First-principles data

Crystal, Space group, Case, Theory, Remark, Substitution energy [eV]
PtPdSi, Pm, "As substituting for Si (site 3 of 3), 1 in 12", PET-MAD-S 1.6 (machine-learned potential), -, 1.51
Ga2Se6Zn3, "R3, rhombohedral", "B substituting for Zn, site fraction 1/9", r2SCAN+D3(BJ)-ATM, -, 3.40
AlNTi2, "P6_3/mmc, hexagonal", "Nb substituting for Ti, site fraction 1/16", HSE06, -, 0.78
IrRuSnTi, "I-4m2, tetragonal", "Zn substituting for Sn, site fraction 1/8", r²SCAN, -, -0.20
AlGa3NP3, "Pmm2, orthorhombic", "In substituting for Ga (site 3 of 3), site fraction 1/12", optB88-vdW, doubtful: it includes the strain energy of another functional's geometry, 0.81
Al3Pt2, "P-3m1, trigonal", "Na substituting for Al (6-fold site), site fraction 1/18", MACE-MPA-0 (machine-learned potential), -, 1.97
Ag6Al, "C2/m, monoclinic", "Au substituting for Ag (next to 11 Ag and 1 Al), site fraction 1/24", r2SCAN+SOC, -, -0.29
BaMgAg2In2, C2/m, "Sr substituting for Ba, 1 in 4", PET-OMAD-S (machine-learned potential), -, 0.09
Al7P2AsSb4, R3m, "Ge substituting for Sb (site 1 of 4), 1 in 16", HSE06, doubtful: it includes the strain energy of another functional's geometry, 0.91
Ti2FePt, P4/mmm, "Zr substituting for Ti, 1 in 16", HSE06, doubtful: it includes the strain energy of another functional's geometry, 0.27
FeSc6Zn5, "C2/m, monoclinic", "Lu substituting for Sc (next to 1 Fe, 6 Sc and 7 Zn), site fraction 1/12", HSE06, -, 0.21
La3ScZn4, "P4/mmm, tetragonal", "Zr substituting for Sc, site fraction 1/4", LDA, doubtful: it includes the strain energy of another functional's geometry, 0.35
AlGaMgO4, "C2/m, monoclinic", "Ge substituting for Ga, site fraction 1/6", HSE06, -, 3.22
Mg9Si5, P63/m, "Mn substituting for Si (site 3 of 3), 1 in 10", HSE06, -, 2.08
Al3GaN6Sc2, "P4mm, tetragonal", "Ti substituting for Sc (site 1 of 2), site fraction 1/8", HSE06, doubtful: it includes the strain energy of another functional's geometry, 0.63
ordered Sc0.2Al0.8N, "I-4m2, tetragonal", "Sr substituting for Sc, site fraction 1/5", SevenNet-0+D3(BJ) (machine-learned potential), -, 4.10